Simulation summary

| compound | symmetry | functional | heat of formation [eV/atom] |
|---|---|---|---|
| C₈H₂₀N₁₀Ni | P2₁/c | r2SCAN+rVV10 | -0.2 |